Crystal, Symmetry, System, Method, Remark, Result
In₄GaAl₂As₇, "R3m, rhombohedral", "neutral Al-site vacancy (site 2 of 2), 42-site supercell", DFT-PBEsol, doubtful, net spin magnetization integrated over the cell 0.183 μB; largest atomic spin magnetic moment 0.018 μB
PbFCl-type europium oxychloride, "P4/nmm, tetragonal", "neutral Eu-site vacancy, 24-site supercell", DFT-PBEsol, -, "avg. 1NN radial relaxation around the defect (+ outward, − inward) 0.205 Å; maximum host-atom displacement Δr_max 0.206 Å"
ZrTiZn₄Al₁₀, "P1̄, triclinic", -, DFT (r2SCAN), -, theoretical band-gap energy 0.00 eV
MgCuO₂, "Cmme, orthorhombic", "neutral Cu-site vacancy, relative to the pure elements, supercell of 32 atoms", SevenNet-l3i5 (machine-learned potential), -, energy of formation 0.73 eV
AgSbSe₃, "C2/m, monoclinic", "(1 0 0)-oriented surface, film thickness 6.8 Å", DFT (r2SCAN), -, average nearest-neighbour interatomic distance 2.599 Å; z_max − z_min of the slab's atomic positions 4.995 Å; shortest interatomic distance d_min 2.555 Å
Cd₂Zn₃S₂Se₃, "Imm2, orthorhombic", "(1 0 0)-oriented surface, film thickness 4.0 Å", HISS, -, E_vac − E_VBM 6.54 eV
Sn₃Se₂S₄, "P1̄, triclinic", "isolated sheet, 1-layer-thick film", r²SCAN+D3(BJ), -, E_f -0.46 eV atom⁻¹
ScZrPSe, "R3m, rhombohedral", "(112̄0)-oriented surface, film thickness 3.7 Å", v2-sregTM, -, "near-Fermi-level density of states (DOS, window half-width ≈ 0.2 eV) 0.894 states/eV per atom"